Calculated properties

Formula, Space group, Case, Method, Result
rhombohedral InGa2Al2Sb5, "R3m, no. 160", -, DFT (r2SCAN), V/N 30.4 A^3/atom
Al4Se3S, -, nanosheet, HSE06@PBE, calculated electronic band gap 2.70 eV